Computed values

| crystal | system | functional | remark | net growth per cycle (GPC) of Rh at 400 °C [atoms/nm²] |
|---|---|---|---|---|
| plasma-free ALD of Rh on Rh(211) with (ethylcyclopentadienyl)(1,3-cyclohexadiene)Rh(I) dosed first and N2H4 second | doses: 10 Pa for 2 s then 100 Pa for 10 s, with 5 s purges, chd: 1,3-cyclohexadiene | a mean-field microkinetic model on r2SCAN+rVV10//rev-vdW-DF2 (worse than guessing on published processes) | this model missed its lab check; every site acts as a step edge in the model; the precursor already loosens a ligand as it lands; the model has no sink for the precursor's carbon, so any that stays limits growth; the slab's lower magnetic state isn't used; self-limited growth | 1.7 |